Simulation summary

Q: What does r2SCAN give for chromium replacing gold at the intrinsic stacking fault on the (111) plane in cubic Au (No. 225)?
A: The magnetic moment of Cr at the site nearest the fault plane is 3.86 μB and the μ(Cr) far from the fault is 3.83 μB.

Q: What does r2SCAN give for Cr replacing Ru at the I_1 fault, (0001) plane, in hexagonal Ru (No. 194)?
A: The magnetic moment of Cr at the site nearest the fault plane is 2.23 μB and the μ(Cr) far from the fault is 1.84 μB.